At the PBE+U level, the potassium titanium vanadium fluoride KTi2VF10 (space group Fdd2) shows a volume of 15.7 Å³/atom.
At the PBE+U level, LiCoVF6 (space group P321) shows a volume of 11.3 Å³/atom.